Simulation summary

Compound & Space group & Case & Functional & Remark & E_b of interstitial Br to the vacancy (no ZPE, E_b > 0 for attraction) [eV] & Vacancy trap binding energy for the bromine interstitial (attraction positive, r2SCAN ZPVE included) [eV] \\
\hline
pentatitanium trisilicide & No. 193 & bromine trapped by the silicon vacancy, Br coordinated by 9 Ti and 2 Si & PBEsol on rescaled r2SCAN geometries & not checked against measurements & 1.94 & 1.95 \\